According to r²SCAN, CaMg2Au4Zn (No. 166) has a shear modulus μ of 20.5 GPa, an E-modulus of 55.8 GPa, a Poisson's coefficient ν of 0.36, a ρ_calc of 10.2 g/cm^3, a bulk modulus of elasticity of 61.3 GPa and an A_U of 3.0.
At the r²SCAN level, Ca5MgZn2 (I4/mcm) shows a shear modulus μ of 10.2 GPa, an E-modulus of 27.1 GPa, a Poisson's coefficient ν of 0.33, a ρ_calc of 2.34 g/cm^3, a bulk modulus of elasticity of 25.8 GPa and an A_U of 1.0.
According to r²SCAN, Y2MgIr2 (No. 71) has a shear modulus μ of 37.9 GPa, an E-modulus of 102 GPa, a Poisson's coefficient ν of 0.34, a ρ_calc of 9.33 g/cm^3, a bulk modulus of elasticity of 106 GPa and an A_U of 0.72.
According to r²SCAN, Ti2Ni3Rh3 (No. 47) has a shear modulus μ of 114 GPa, an E-modulus of 293 GPa, a Poisson's coefficient ν of 0.28, a ρ_calc of 9.41 g/cm^3, a bulk modulus of elasticity of 223 GPa and an A_U of 0.58.